Task: estimate the DFT (r2SCAN) result for CaB2HfO6 (R-3c) (-3.6% biaxial strain in the (0001) plane, other dimensions held) (remark: without LO-TO splitting).
Answer: highest zone-center phonon 1317 cm-1

Q: What does WC give for ilmenite-type ZnGeO3?
A: The calculated band gap is 2.4 eV.

Task: estimate the DFT-PBEsol result for ordered In0.5Ga0.5Se (C2/c) (remark: doubtful: this method may have relaxed the cell to another structure than the given one).
Answer: volume 25 Å³/atom

Task: estimate the SOGGA result for LaAgMgCd4 (P4/mmm).
Answer: calculated band gap 0.0 eV

Q: What does WC give for SrZn3Ga (I4mm) (remark: doubtful: it includes the strain energy of another functional's geometry)?
A: The formation energy is -0.3 eV/atom.

Task: estimate the HISS result for Si3C (P3m1).
Answer: calculated band gap 0.0 eV

Task: estimate the DFT-PBEsol result for K2Mg2PBi (P4mm).
Answer: formation energy -0.5 eV/atom

Task: estimate the hybrid DFT (HSE06) result for SrPtGaSn2 (Fmm2).
Answer: calculated band gap 0.0 eV

Q: What does PET-OMat-S (machine-learned potential) give for V4SiTe8 (F-43m)?
A: The bulk modulus is 37 GPa.

Q: What does DFT-PBEsol give for K2AlO2F (P-3m1)?
A: The bulk modulus is 95 GPa.

Task: estimate the DFT (r2SCAN) result for In4AlSb5 (I-4).
Answer: electron effective mass 0.03 m_e

Task: estimate the r²SCAN+D3(BJ) result for CaZnAsCl (R-3m) (remark: without LO-TO splitting).
Answer: highest zone-center phonon 280 cm-1

Task: estimate the DFT-PBEsol result for GaAlP2 (P-4m2) (+1.5% uniaxial strain along [100]) (remark: without LO-TO splitting).
Answer: highest zone-center phonon 433 cm-1

Q: What does TASK give for CsSrSb (P4/nmm)?
A: The hole mass (harmonic mean over directions) is 1.392 m_e.

Task: estimate the DFT-PBEsol result for Ta3Al2 (P4/mbm).
Answer: volume 17 Å³/atom

Task: estimate the DFT-PBEsol result for HfZrCuZn (P4mm).
Answer: bulk modulus 127 GPa

Q: What does DFT-PBEsol give for ordered Ga2.5Al0.5NP2 (P3m1) (+1.6% biaxial strain parallel to (11-20))?
A: The volume is 17 Å³/atom.

Q: What does HISS give for ZrFePt2 (C2/m)?
A: The density of states within about 0.4 eV of the Fermi level is 0.351 states/eV per atom, the spin polarisation near the Fermi level is 4.89 % and the largest spin moment on one atom is 3.314 μB.

Q: What does AM05 give for ScTa3Ag4 (I4mm)?
A: The density of states within about 0.2 eV of the Fermi level is 0.617 states/eV per atom.

Task: estimate the BLYP result for BaZrN2 (P4/nmm) (remark: doubtful).
Answer: mean electronic relative permittivity 7.223 and long-wavelength refractive index (mean over directions) 2.688

Q: What does PBEsol+DMFT give for Ca2FeWO6 (Fm-3m)?
A: The largest lasting moment of a d shell in the paramagnet is 4.666 μB and the largest instantaneous moment of a d shell is 4.699 μB.

Q: What does hybrid DFT (HSE06) give for Pb2HgSe2Te (P-3m1)?
A: The calculated band gap is 0.5 eV.

Task: estimate the hybrid DFT (HSE06) result for In2Al2P3Sb (R3m) (+2% biaxial strain in the (11-20) plane) (remark: without LO-TO splitting).
Answer: highest zone-center phonon 425 cm-1

Task: estimate the DFT-PBEsol result for GeIrF6 (R-3) (remark: doubtful).
Answer: density of states within about 0.2 eV of the Fermi level 0.724 states/eV per atom

Task: estimate the optPBE-vdW result for ordered ScSe0.5S0.5 (R3m).
Answer: density of states within about 0.2 eV of the Fermi level 0.242 states/eV per atom and mean Fermi velocity 2.595 10⁵ m/s

Task: estimate the DFT (r2SCAN) result for YSH (P-6m2) (+0.8% biaxial strain parallel to (11-20)).
Answer: energy relative to the unstrained cell 1.211 meV/atom and mean in-plane stress, positive in tension 1.719 GPa

Task: estimate the DFT-PBEsol result for TaNb3W2C3 (P3m1).
Answer: lowest optical phonon at the zone centre (negative if imaginary) 60.60 cm⁻¹, resistivity from phonons at 300 K (in the basal plane) 19.92 μΩ cm, resistivity from phonons at 300 K (along c) 19.88 μΩ cm, electron-phonon coupling constant λ 0.344 and electrons' mean free path at 300 K 7.785 nm

Task: estimate the r²SCAN+D3(BJ) result for TeS2 (R-3m) (remark: doubtful: two programs disagree under rev-vdW-DF2).
Answer: energy relative to the C2 structure 45.57 meV/atom

Task: estimate the DFT-PBEsol result for V3Fe5 (R32) (remark: doubtful).
Answer: transverse speed of sound in a polycrystal 3.737 km/s and elastic Debye temperature 552.9 K

Task: estimate the DFT (r2SCAN) result for Cd2PbS2Se (P1).
Answer: electron effective mass 0.24 m_e

Task: estimate the PET-OMAD-S (machine-learned potential) result for HfSn3S8 (P2).
Answer: transverse speed of sound in a polycrystal 2.292 km/s and elastic Debye temperature 274.2 K

Q: What does r²SCAN+rVV10 give for TiHfSSe3 (P3m1)?
A: The lowest optical phonon at the zone centre (negative if imaginary) is 24.99 cm⁻¹.